First-principles data

| crystal | symmetry | system | theory | remark | ionization potential [eV] |
|---|---|---|---|---|---|
| monoclinic KGeF$_{3}$ (100) | P2$_{1}$/m | thickness t = 13.5 Å | sX-LDA | - | 5.91 |
| orthorhombic ErSeI | Pmmn | 2D sheet, thickness of 2 layers | HSE06+D3(BJ) | not the ground state | 6.84 |
| Ga3AlBAs5 | Imm2 | (100) surface, 7.7 Å film | PBEsol+D3(BJ) | - | 4.75 |
| cubic francium iridium fluoride (Fr$_{3}$IrF$_{6}$) | Fm$\bar{3}$m | (110)-oriented surface, thickness t = 13.6 Å | BEEF-vdW | doubtful: the cells may differ in a second way, such as a distortion that only some of them made, so their differences needn't come from the stated change | 3.50 |
| IrIn2BiO8 | Cmmm | (010) surface, 3.5 Å film | r2SCAN+rVV10 | not the ground state | 5.79 |
| Al2NP | Cm | (010) surface, 6.9 Å film | LDA | - | 5.60 |
| tetragonal ordered PbSe$_{0.5}$Te$_{0.5}$ (110) | I4$_{1}$/amd | thickness t = 8.9 Å | HISS | - | 5.25 |
| monoclinic ordered In$_{0.4}$Al$_{0.6}$N (100) | C2 | thickness t = 10.9 Å | PBEsol | - | 4.11 |
| orthorhombic lead tin selenide (Pb$_{2}$SnSe$_{3}$) | Cmmm | (010)-oriented surface, thickness t = 9.1 Å | r2SCAN | - | 4.19 |
| TlSe-type TlInTe$_{2}$ (101) | - | thickness t = 10.8 Å | rev-vdW-DF2 | - | 4.85 |
| rhombohedral scandium tantalum oxide (Sc$_{6}$TaO$_{12}$) | R$\bar{3}$ | (11$\bar{2}$0)-oriented surface, thickness t = 9.2 Å | PBEsol | - | 5.31 |
| Sr2N2Cl | C2/c | (010) surface, 8.1 Å film | vdW-DF3-opt2 | - | 2.26 |
| trigonal magnesium scandium tin oxide (MgSc$_{2}$SnO$_{6}$) | P$\bar{3}$m1 | (10$\bar{1}$0)-oriented surface, thickness t = 8.7 Å | mBEEF | - | 5.79 |
| orthorhombic strontium oxide (SrO$_{2}$) | Cmcm | (100)-oriented surface, thickness t = 10.3 Å | r2SCAN+D3(BJ) | - | 4.27 |
| orthorhombic Ag$_{2}$GeSSe$_{2}$ (100) | Cmc2$_{1}$ | thickness t = 12.1 Å | LDA | - | 5.61 |
| Cd3Zn2S5 | C2 | (100) surface, 4.5 Å film | PBEsol | - | 6.14 |